{"compound": "Ta2Nb3VN6", "space_group": "P3m1", "system": "+1% uniaxial strain along [1-100]", "method": "DFT-PBEsol", "mean transverse normal strain [%]": -0.237}
{"compound": "lithium calcium silicate (Li2CaSiO4)", "space_group": "P3121, No. 152", "system": "+2.4% uniaxial deformation along [0001]", "method": "DFT-PBEsol", "mean transverse normal strain [%]": -0.620}
{"compound": "TiS2", "space_group": "P-3m1", "system": "-1.2% uniaxial strain along [1-100]", "method": "PBE+D3(BJ)", "mean transverse normal strain [%]": 0.223}
{"compound": "TiVI6", "space_group": "P-31m", "system": "-0.5% uniaxial strain along [0001]", "method": "PBE+D3(BJ)", "mean transverse normal strain [%]": 0.075}
{"compound": "CoNiSi4", "space_group": "R-3m", "system": "+0.75% uniaxial strain along [0001]", "method": "DFT-PBEsol", "mean transverse normal strain [%]": -0.170}
{"compound": "beta-divanadium nitride", "space_group": "P-31m, No. 162", "system": "-1% uniaxial deformation along [11-20]", "method": "DFT-PBEsol", "mean transverse normal strain [%]": 0.288}
{"compound": "ZrHfSiGeO8", "space_group": "I-4m2, No. 119", "system": "-1.5% uniaxial deformation along [110]", "method": "DFT-PBE", "mean transverse normal strain [%]": 0.539}
{"compound": "3R-tungsten disulfide", "space_group": "R3m, No. 160", "system": "-1.6% uniaxial deformation along [11-20]", "method": "PBE+D3(BJ)", "mean transverse normal strain [%]": 0.322}
{"compound": "Mo2SeTe3", "space_group": "P3m1", "system": "-1.6% uniaxial strain along [0001]", "method": "rev-vdW-DF2", "mean transverse normal strain [%]": 0.133}
{"compound": "ZnSiO3", "space_group": "R32", "system": "-1% uniaxial strain along [0001]", "method": "DFT-PBEsol", "mean transverse normal strain [%]": 0.206}
{"compound": "Hg2Cd4STe5", "space_group": "P3m1, No. 156", "system": "-2% uniaxial deformation along [0001]", "method": "DFT-PBE", "mean transverse normal strain [%]": 0.603}
{"compound": "TaRuSr2O6", "space_group": "P4/mmm, No. 123", "system": "+0.75% uniaxial deformation along [110]", "method": "DFT-PBEsol", "mean transverse normal strain [%]": -0.237}